DFT (r2SCAN) gives Pd₂AgAl₈ [C2/m] a formation energy of -0.32 eV atom⁻¹.
DFT (r2SCAN) predicts that bismuth titanium niobate [P2₁] has a distance to the convex hull of 0.0 meV atom⁻¹, an atomisation energy per atom of 5.29 eV atom⁻¹, a D_calc of 8.11 g/cm³ and a spin-orbit-corrected formation energy per atom of -2.080 eV atom⁻¹.
DFT (r2SCAN) gives Sc₂CoPd [P4/mmm] an ε″ (interband, 0.5 eV) of 20, an ε″ (interband, 0.75 eV) of 14, an ε″ (interband, 1 eV) of 22, an ε″ (interband, 1.25 eV) of 23, an ε″ (interband, 1.5 eV) of 20 and an ε″ (interband, 2 eV) of 16.
r2SCAN+rVV10 gives C₁₈H₁₄Cl₂OTi [P-1] a nearest-neighbour H–C distance of 1.08 angstrom, a nearest-neighbour C–O distance of 1.35 angstrom, a C–C nearest-neighbor distance of 1.39 angstrom, a nearest-neighbour Ti–O distance of 1.81 angstrom and a nearest-neighbour Ti–Cl distance of 2.25 angstrom.
DFT (r2SCAN) gives potassium germanyl phosphate [Pna2₁] an electron effective mass along c of 0.42 m₀, an effective mass of electrons along the crystallographic b axis of 0.50 m₀ and a me* along a of 0.55 m₀.
r2SCAN+rVV10 predicts that C₈H₇CuF₃N₄O₄S [Cc] has an atomic volume of 10.3 Å³ per atom.
DFT (r2SCAN) gives KBaPdF6 [Cm] a net magnetic moment μ of 0.00 μB/atom.
r2SCAN+rVV10 predicts that BaTiSe3 [C2221] has a CIE L* of 64, an a* coordinate in CIELAB color space of 4, a CIE 1976 b* coordinate of 4 and a CIE 1976 a,b chroma of 5.
DFT (r2SCAN) predicts that YCuAg [C2/m] has an elastic constant C44 of 48.8 GPa, an elastic constant C55 of 32.7 GPa, an elastic constant C66 of 38.0 GPa, an elastic constant C15 of 2.5 GPa, an elastic constant C25 of 7.1 GPa and an elastic constant C35 of -2.5 GPa.
DFT (r2SCAN) predicts that Zr₂TiIr₃ [Imma] has an average QTAIM charge of Zr of 1.59 e, an average QTAIM charge of Ti of 1.59 e and an average QTAIM charge of Ir of -1.59 e.
DFT (r2SCAN) predicts that Th₂Au₃Zn [Imm2] has an ε″ (interband, 0.5 eV) of 78, an ε″ (interband, 0.75 eV) of 49, an ε″ (interband, 1 eV) of 37, an ε″ (interband, 1.25 eV) of 31, an ε″ (interband, 1.5 eV) of 27 and an ε″ (interband, 2 eV) of 21.
r2SCAN+rVV10 gives TlNb₂PS₁₀ [Pc] an electron effective mass of 2.10 m₀.
r2SCAN+rVV10 predicts that C₂₆H₄₆Si₂ [P-1] has an electron effective mass for density of states calculations of 6.8 m₀, an effective conduction band density of states (300 K) of 4.5e+20 cm^-3, a CB1–CB2 separation of 0.02 eV, an effective mass of holes of 8.2 m₀, a valence-band density-of-states effective mass of 9.3 m₀ and a valence band effective density of states Nv at room temperature of 7.1e+20 cm^-3.
DFT (r2SCAN) gives VNi4Ga [C2/m] a R at λ = 450 nm of 63 %, a R at λ = 550 nm of 67 %, a R at λ = 633 nm of 63 % and a R at λ = 650 nm of 62 %.
r2SCAN+rVV10 predicts that Sr₂SiSe₄ [Ama2] has a rate of change of the band gap with pressure of -13.4 meV/GPa, a theoretical volume deformation potential of the band gap aV of 0.46 eV, a theoretical logarithmic volume derivative of the minimum direct bandgap of 0.46 eV and a bulk modulus (K) of 34.2 GPa.
DFT (r2SCAN) gives Hf2InN [R3m] an ε″ (interband, 3 eV) of 15 and an ε″ (interband, 5 eV) of 7.3.